HSE06 predicts that Ni8CuAu (space group C2/m, #12) (remark: doubtful: the cell isn't fully relaxed) has an enthalpy of formation of 0.0 eV/atom.
PBEsol predicts that the Mo2Ru5(0001) surface (space group R-3m, #166) (t_film = 15.5 Å) has a surface energy per unit area of 2.1 J/m2.